## FrCsTiCl$_{6}$ (F-43m, No. 216)
r2SCAN+D3(BJ) results
remark: doubtful
direction-averaged hole mass m$_{h}$ (harmonic mean): 2.240 mₑ

## RbAg$_{2}$CuS$_{2}$ (I4/mmm, No. 139)
v2-sregTM results
direction-averaged hole mass m$_{h}$ (harmonic mean): 0.830 mₑ

## ScCuSSe (C2/m, No. 12)
PBEsol results
direction-averaged hole mass m$_{h}$ (harmonic mean): 0.312 mₑ
modulus of rigidity (Hill average): 34.45 GPa
Young's modulus (Voigt–Reuss–Hill average): 88.80 GPa
ν$_{VRH}$: 0.289
polycrystalline longitudinal sound velocity: 4.895 km s⁻¹
polycrystalline transverse sound velocity: 2.668 km s⁻¹

## W$_{2}$MoS$_{5}$Se (Cm, No. 8)
SCAN+rVV10 results
direction-averaged hole mass m$_{h}$ (harmonic mean): 0.746 mₑ

## Al$_{4}$SnSiTe$_{2}$ (I-4, No. 82)
PBEsol results
direction-averaged hole mass m$_{h}$ (harmonic mean): 0.211 mₑ
modulus of rigidity (Hill average): 25.84 GPa
Young's modulus (Voigt–Reuss–Hill average): 66.25 GPa
stiffness matrix element C11: 73.53 GPa
stiffness matrix element C12: 39.83 GPa

## Hg$_{3}$TeS$_{2}$ (C2, No. 5)
rVV10+U results
direction-averaged hole mass m$_{h}$ (harmonic mean): 1.016 mₑ

## BaAg$_{2}$SiTe$_{3}$Se (Cm, No. 8)
BLYP results
remark: doubtful: it relaxed to a cell whose proportions differ from the given one's by over 8%
direction-averaged hole mass m$_{h}$ (harmonic mean): 0.671 mₑ

## Na$_{2}$LiN$_{9}$ (C2/m, No. 12)
PBEsol results
direction-averaged hole mass m$_{h}$ (harmonic mean): 2.201 mₑ
highest phonon frequency at q = 0 for the cell used in the calculation: 2183 1/cm
mixing energy relative to NaN$_{3}$ and LiN$_{3}$ in the R-3m structure: 8.232 meV atom⁻¹

## AuSbF6 (R-3)
BLYP results
remark: doubtful
direction-averaged hole mass m$_{h}$ (harmonic mean): 5.609 mₑ

## MgScIrSi (F-43m, No. 216)
PBEsol results
direction-averaged hole mass m$_{h}$ (harmonic mean): 0.474 mₑ
modulus of rigidity (Hill average): 47.33 GPa
Young's modulus (Voigt–Reuss–Hill average): 128.3 GPa
stiffness matrix element C11: 172.6 GPa
stiffness matrix element C12: 134.9 GPa

## CsKRbBiF6 (R3)
rMS-RPBEl results
remark: doubtful
direction-averaged hole mass m$_{h}$ (harmonic mean): 4.458 mₑ

## BaGe$_{2}$F$_{6}$ (Immm, No. 71)
optB88-vdW results
direction-averaged hole mass m$_{h}$ (harmonic mean): 2.041 mₑ

## rhombohedral YNaK₂I₆ (R3)
PBEsol results
direction-averaged hole mass m$_{h}$ (harmonic mean): 0.762 mₑ
modulus of rigidity (Hill average): 4.36 GPa
Young's modulus (Voigt–Reuss–Hill average): 11.77 GPa
stiffness matrix element C11: 20.67 GPa
stiffness matrix element C12: 13.02 GPa

## Zn2HgS3 (I212121)
PBEsol results
remark: doubtful: the gap is so narrow that the bands may be inverted
direction-averaged hole mass m$_{h}$ (harmonic mean): 0.382 mₑ

## Be2Cd3STe4 (R3m)
r2SCAN results
direction-averaged hole mass m$_{h}$ (harmonic mean): 0.280 mₑ

## SnSi$_{4}$C$_{5}$ (Imm2, No. 44)
TASK results
direction-averaged hole mass m$_{h}$ (harmonic mean): 0.570 mₑ

## NaBa$_{2}$TlI$_{6}$ (R3, No. 146)
PBEsol+D3 results
remark: doubtful
direction-averaged hole mass m$_{h}$ (harmonic mean): 3.561 mₑ

## Cs$_{2}$LiRhBr$_{6}$ (P-3m1, No. 164)
PBEsol results
remark: doubtful
direction-averaged hole mass m$_{h}$ (harmonic mean): 2.449 mₑ

## Pb$_{3}$S$_{2}$Se (P-3m1, No. 164)
revTPSS results
remark: doubtful
direction-averaged hole mass m$_{h}$ (harmonic mean): 0.130 mₑ

## MgAg2SiS4 (I-4)
PBEsol results
direction-averaged hole mass m$_{h}$ (harmonic mean): 1.097 mₑ
modulus of rigidity (Hill average): 17.77 GPa
Young's modulus (Voigt–Reuss–Hill average): 49.00 GPa
stiffness matrix element C11: 83.28 GPa
stiffness matrix element C12: 59.39 GPa

## RbBTiO4 (F-43m)
SCAN results
remark: doubtful
direction-averaged hole mass m$_{h}$ (harmonic mean): 1.553 mₑ

## Pb3HgSe2Te2 (R-3m)
r2SCAN results
direction-averaged hole mass m$_{h}$ (harmonic mean): 0.835 mₑ

## BeZn$_{3}$S$_{2}$Se$_{2}$ (Amm2, No. 38)
WC results
direction-averaged hole mass m$_{h}$ (harmonic mean): 0.346 mₑ

## Cs$_{2}$InAs (Amm2, No. 38)
PBEsol results
remark: doubtful: the gap is so narrow that the bands may be inverted
direction-averaged hole mass m$_{h}$ (harmonic mean): 0.832 mₑ